Simulation summary

[r2SCAN+rVV10] unsupported (100) nanosheet of 6 cation layers taken from the θ polymorph of Al2O3 (C2/m), hkl for a 11.8 × 2.9 × 5.6 Å cell, 2×1 in-plane cell, +2 NH3 per face per 33 Å² (remark: not checked against measurements): mean q_Bader of NH3 at the surface (cation coordination number 0) = -0.01 e, mean NH3–cation bond distance for surface NH3 with 1 cation neighbour = 2.07 Å, net Bader charge averaged over surface NH3 units each bonded to 1 metal ion = 0.01 e, average metal–oxygen bond distance for surface O bonded to 3 cations = 1.88 Å, average Bader charge on surface O atoms bonded to 3 cations = -1.66 e